Computed values

1. tetragonal Ag3PS4 (silver thiophosphate) (space group I-42m, tetragonal): r2SCAN meta-GGA ΔEf -0.3 eV per atom
2. KB2BiO6 (space group R-3): optB88-vdW ΔEf -2.0 eV per atom
3. hexagonal molybdenum gallium carbide Mo3GaC2 (space group P6_3/mmc, hexagonal): r2SCAN meta-GGA ΔEf -0.1 eV per atom
4. tetragonal MnFe6Ni7 intermetallic (space group P4/mmm, tetragonal): PET-OMat-S (machine-learned potential) ΔEf -0.1 eV per atom
5. tetragonal Sc2ZrPd intermetallic (space group P4/mmm, tetragonal): MS2 ΔEf -0.4 eV per atom
6. YNaGe2S4 (space group P2/m): HSE06 hybrid DFT ΔEf -1.0 eV per atom
7. V4Mo3 (space group R-3m): RPA@r2SCAN ΔEf -0.1 eV per atom
8. monoclinic hafnium tantalum selenide HfTa2Se4 (space group C2/m, monoclinic): BEEF-vdW (remark: doubtful: it includes the strain energy of another functional's geometry) ΔEf -0.8 eV per atom
9. orthorhombic ordered Hf0.5Zr0.5Ag2 (space group Immm, orthorhombic): DFT-LDA (remark: doubtful: it includes the strain energy of another functional's geometry) ΔEf -0.1 eV per atom
10. BaCu2SiTe4 (space group I222): PET-OMat-S (machine-learned potential) ΔEf -0.5 eV per atom
11. MgAl2PbO6 (space group P-3m1): LAK (remark: doubtful: it includes the strain energy of another functional's geometry) ΔEf -2.4 eV per atom
12. triclinic tantalum tin sulfide Ta2SnS6 (space group P1, triclinic), P1 order: HSE06+D3(BJ) (remark: doubtful: it includes the strain energy of another functional's geometry) ΔEf -0.9 eV per atom
13. trigonal Hf2SnS5Se (space group P3m1, trigonal): r2SCAN+rVV10 ΔEf -1.4 eV per atom
14. Ti2Ag5 (space group I4/mmm): r2SCAN meta-GGA ΔEf 0.0 eV per atom
15. tetragonal MnPt7 intermetallic (space group I4/mmm, tetragonal): DFT (PBEsol) ΔEf -0.2 eV per atom
16. hexagonal barium palladium selenide BaPdSe3 (space group P6_3/mmc, hexagonal): MACE-MPA-0 (machine-learned potential) ΔEf -0.9 eV per atom